Computed values

According to r2SCAN+SOC, holes in tetragonal Ag2 K1 P1 S4 (space group #121) has a peak relaxation-time-normalized power factor at 300 K with S at least 100 μV K⁻¹ in absolute value of 3.1 ×10¹⁰ W/(m K² s).
At the HSE06+SOC level, n-type carriers in cubic B12 Cs2 H12 (space group #202) shows a peak thermoelectric power factor per relaxation time at 300 K of 3.1 ×10¹⁰ W/(m K² s), a peak thermoelectric power factor per relaxation time at 600 K of 8.4 ×10¹⁰ W/(m K² s) and a peak thermoelectric power factor per relaxation time at 900 K of 14 ×10¹⁰ W/(m K² s).
According to HSE06+SOC, holes in orthorhombic Au2 Ca1 Se4 Sn1 (space group #23) has a peak thermoelectric power factor per relaxation time at 300 K of 4.3 ×10¹⁰ W/(m K² s), a peak thermoelectric power factor per relaxation time at 600 K of 10 ×10¹⁰ W/(m K² s) and a peak thermoelectric power factor per relaxation time at 900 K of 17 ×10¹⁰ W/(m K² s).
According to HSE06+SOC, n-type carriers in monoclinic Mg1 Te4 Y2 (space group #12) has a peak thermoelectric power factor per relaxation time at 300 K of 21 ×10¹⁰ W/(m K² s), a peak thermoelectric power factor per relaxation time at 600 K of 48 ×10¹⁰ W/(m K² s) and a peak thermoelectric power factor per relaxation time at 900 K of 73 ×10¹⁰ W/(m K² s).
According to r2SCAN+SOC, holes in TbAuGe (space group P63mc) (remark: The undoped crystal's own electrons and holes change the coefficient by 10 μV/K or more up to 10²⁰ per cm³ at 300 K, up to 10²⁰ at 600 K and up to 10²⁰ at 900 K, and the second set's often at heavier doping and lower temperature too. Those values, of which some even have their sign reversed, hang on the overlap, and on giving electrons and holes the same relaxation time. r2SCAN can close a real gap. In the DFT code and without spin-orbit coupling, HSE06 gives these bands no gap) has a peak thermoelectric power factor per relaxation time at 300 K of 1.4 ×10¹⁰ W/(m K² s), a peak thermoelectric power factor per relaxation time at 600 K of 5.9 ×10¹⁰ W/(m K² s) and a peak thermoelectric power factor per relaxation time at 900 K of 13 ×10¹⁰ W/(m K² s).
At the HSE06+SOC level, n-type carriers in kyanite (Al2SiO5) shows a peak thermoelectric power factor per relaxation time at 300 K of 2.7 ×10¹⁰ W/(m K² s), a peak thermoelectric power factor per relaxation time at 600 K of 7.4 ×10¹⁰ W/(m K² s) and a peak thermoelectric power factor per relaxation time at 900 K of 13 ×10¹⁰ W/(m K² s).
At the r2SCAN+SOC level, n-type carriers in rhombohedral As1 Au3 S3 (space group #161) shows a peak thermoelectric power factor per relaxation time at 300 K of 17 ×10¹⁰ W/(m K² s), a peak thermoelectric power factor per relaxation time at 600 K of 35 ×10¹⁰ W/(m K² s) and a peak thermoelectric power factor per relaxation time at 900 K of 45 ×10¹⁰ W/(m K² s).
At the HSE06+SOC level, holes in BiSiTe3 (space group R-3) shows a peak relaxation-time-normalized power factor at 300 K with S at least 100 μV K⁻¹ in absolute value of 4.2 ×10¹⁰ W/(m K² s).
According to r2SCAN+SOC, holes in monoclinic Ga4 O8 Sn1 (space group #12) has a peak thermoelectric power factor per relaxation time at 300 K of 11 ×10¹⁰ W/(m K² s), a peak thermoelectric power factor per relaxation time at 600 K of 15 ×10¹⁰ W/(m K² s) and a peak thermoelectric power factor per relaxation time at 900 K of 18 ×10¹⁰ W/(m K² s).
According to r2SCAN+SOC, n-type carriers in monoclinic Bi1 Mg1 O5 V1 (space group #14) (remark: The electrons are so heavy that they may hop rather than move in bands, which the calculation assumes) has a peak thermoelectric power factor per relaxation time at 300 K of 9.2 ×10¹⁰ W/(m K² s), a peak thermoelectric power factor per relaxation time at 600 K of 9.3 ×10¹⁰ W/(m K² s) and a peak thermoelectric power factor per relaxation time at 900 K of 8.8 ×10¹⁰ W/(m K² s).
According to r2SCAN+SOC, electrons in Pd3P2S8 (space group P-3m1) has a peak thermoelectric power factor per relaxation time at 300 K of 12 ×10¹⁰ W/(m K² s), a peak thermoelectric power factor per relaxation time at 600 K of 23 ×10¹⁰ W/(m K² s) and a peak thermoelectric power factor per relaxation time at 900 K of 36 ×10¹⁰ W/(m K² s).
At the HSE06+SOC level, n-type carriers in tetragonal CsAgCl2 shows a peak thermoelectric power factor per relaxation time at 300 K of 2.5 ×10¹⁰ W/(m K² s), a peak thermoelectric power factor per relaxation time at 600 K of 6.8 ×10¹⁰ W/(m K² s) and a peak thermoelectric power factor per relaxation time at 900 K of 12 ×10¹⁰ W/(m K² s).